DFT results

DFT (r2SCAN) gives rhombohedral NiLi2O6I in R3 a largest spin moment on one atom of 1.927 μB.
DFT (r2SCAN) predicts that Sn-site Pb in rhombohedral SnAg5 in R32 (12.5% Pb) has a lattice constant a of 5.123 Å, a lattice constant c of 14.52 Å, a mean distance from the doped site to its 12 nearest neighbours of 3.000 Å and a change in volume per atom of 0.577 %.
DFT-PBEsol predicts that the trigonal Ag2PtMg6(10-11) surface in P-3m1 (14.7 Å film) has a surface energy of 0.86 J/m².
WC gives Se-site Br (next to 1 Nb and 2 Se) in a sheet of NbSe5 (1 in 30) a density of states within about 0.4 eV of the Fermi level of 0.351 states/eV per atom.
DFT (LDA) gives the monoclinic ZnCd3Se3Te(010) surface in Cm (10.7 Å film) an electron affinity of 4.40 eV.
DFT-PBEsol predicts that a neutral monovacancy in face-centered cubic zirconium (27-atom cell) has a density of states within about 0.4 eV of the Fermi level of 1.388 states/eV per atom.
HISS gives monoclinic NiTiSi4 in C2/m a density of states within about 0.4 eV of the Fermi level of 0.214 states/eV per atom.
optPBE-vdW predicts that the tetragonal Sn2Nb(101) surface in I4/mcm (8.6 Å film) (remark: doubtful: it includes the strain energy of another functional's geometry) has a surface energy of 1.05 J/m².